DFT results

- FeCaPoO6 (P-31c, no. 163): r2SCAN+U volume 13.4 Å³/atom
- RuYGe2 (P21/m, no. 11): r2SCAN volume 19.3 Å³/atom
- Ga2RuLa (Pnma, no. 62): r2SCAN volume 19.9 Å³/atom
- Mg15Ca2Ba2 (R-3m, no. 166): r2SCAN volume 28.4 Å³/atom
- Cs6V3Br14 (P3): r2SCAN+U+rVV10 volume 39.4 Å³/atom
- Al2PtRhFe2Ti2 (P-4m2, no. 115): r2SCAN volume 13.5 Å³/atom
- Zn9Au4Ti11 (Cmmm, no. 65): r2SCAN volume 16.0 Å³/atom
- Ir4Mg4La3 (Immm, no. 71): r2SCAN volume 21.4 Å³/atom
- RbLaI4 (C2/c): r2SCAN+rVV10 volume 58.8 Å³/atom
- VBa2N3 (Cmcm, no. 63): r2SCAN volume 19.1 Å³/atom
- Ga3Ta2 (C2/m, no. 12): r2SCAN volume 16.3 Å³/atom
- VCr4CuSe8 (F-43m, no. 216): r2SCAN volume 20.7 Å³/atom